Computed values

compound, space group, method, remark, result
Tl₄Sc₃USe₈, R-3m, r²SCAN+rVV10, -, in-plane (ab) electron effective mass 0.98 m_0; me* along c 0.55 m_0
C6H24N4O8, P-1, r²SCAN+rVV10, -, average electron effective mass 1.50 m_0
In12Ga3Sn, Pmmm, r2SCAN meta-GGA, -, perceptual lightness L* 96; CIELAB a* 0.00; b* 0.00; C* (CIELAB color) 0.00
CuZn2MnS4, I-42m, r2SCAN meta-GGA, -, perceptual lightness L* 44; CIELAB a* 0.00; b* -11; C* (CIELAB color) 11
La2Zn5Pb, Cmcm, r2SCAN meta-GGA, -, formation energy -0.5 eV/atom
BaAu₂Ge₂, I4/mmm, r2SCAN meta-GGA, -, "free-carrier plasma frequency 5.27 eV; vF,rms 8.32 ×10⁵ m/s; ρλ 15.0 ×10⁻¹⁶ Ω m²; minimum plasma frequency 5.03 eV; plasma frequency along the direction where it is highest 5.73 eV; product of resistivity and electron mean free path along the most favourable axis 13.7 ×10⁻¹⁶ Ω m²"
PdAuF₅, P-1, r²SCAN shifted to the HSE06 gap, -, "theoretical absorption onset energy minus bandgap 0.28 eV; lowest photon energy with direct absorption coefficient α_dir ≥ 10 μm⁻¹ 2.39 eV; direct absorption coefficient at 589 nm 0.28 per μm; ideal solar cell efficiency η (thickness L = 0.5 μm, direct absorption) 17.2 %"
Li₂MgSi, P-43m, r2SCAN meta-GGA, -, G 42.5 GPa; modulus of elasticity in tension 98.0 GPa; Poisson coefficient 0.15; calculated density 1.72 g/cc; K 46.9 GPa; universal anisotropy index A^U 1.1
Ta₄ZnC₂As, P-6m2, r2SCAN meta-GGA, -, imaginary dielectric function ε2 (interband only) at 3 eV 16; imaginary dielectric function ε2 (interband only) at 5 eV 10
W₂Ga₅, P4/mbm, r2SCAN meta-GGA, -, atomic volume 16 Å³/atom
Sc₃Ru₃SiSb₂, P-62m, r2SCAN meta-GGA, "metallic, and in good metals electrons carry most of the heat", K/G 1.96; longitudinal sound velocity 5.69 km s⁻¹; S-wave velocity VS 3.14 km s⁻¹; mean sound velocity vm 3.49 km s⁻¹; Debye temperature (ΘD) 400 K; minimum lattice thermal conductivity 0.98 W/m·K
Sr₂LaAu₂, P4/mbm, r2SCAN meta-GGA, -, density of states at the Fermi energy 0.89 per eV per atom